Simulation summary

Ni(iPr-dad)2/CH3CH2OH thermal ALD of Ni on Ni(111), doses: 10 Pa for 2 s then 100 Pa for 10 s, with 5 s purges, iPr-dad: 1,4-diisopropyl-1,4-diazabutadiene
functional: a mean-field microkinetic model on optB88-vdW//rev-vdW-DF2 (worse than guessing on published processes)
remark: this model missed its lab check; the model has no sink for the precursor's carbon, so any that stays limits growth; no growth of Ni, with solid C favoured; that may be false, as this functional puts deposition too far uphill
net Ni growth per cycle (100 °C): 0.00 atoms/nm²
net Ni growth per cycle (200 °C): 0.00 atoms/nm²
net Ni growth per cycle (400 °C): 0.00 atoms/nm²